First-principles data

Task: estimate the DFT (PBEsol) result for TiZrB2 (Amm2).
Answer: atomic volume 11.9 Å³ per atom

Task: estimate the DFT (PBEsol) result for MgZn₃S₃Se (Amm2, no. 38) (under biaxial strain of -2% in the (001) plane).
Answer: ΔE vs. the undeformed cell 4.115 meV per atom and ⟨σ_∥⟩ (tension positive) -1.613 GPa

Task: estimate the PET-OMat-S (machine-learned potential) result for MoCoRh5Al (Pmmm).
Answer: B_0 220 GPa

Q: What does DFT (PBEsol) give for Sc₂InAlN₄ (C2/m, no. 12) (uniaxial strain ε = -1.6% along [100])?
A: The lowest ω_opt(Γ) (< 0 if imaginary) is 157.4 1/cm.